When ZnPb3Te4 in P-43m is calculated with TM (remark: doubtful: the cell and its end members may not have kept one structure), the alloy formation enthalpy from the F-43m parent compounds ZnTe and PbTe is 44.37 meV per atom. We ran TM on PbZn<sub>3</sub>Te<sub>4</sub> in P-43m, no. 215 and found that its alloy formation enthalpy from the F-43m parent compounds ZnTe and PbTe is 89.58 meV per atom. When ZnPbTe2 in P-4m2 is calculated with BLYP (remark: doubtful: the cell and its end members may not have kept one structure), the alloy formation enthalpy from the F-43m parent compounds ZnTe and PbTe is 67.97 meV per atom.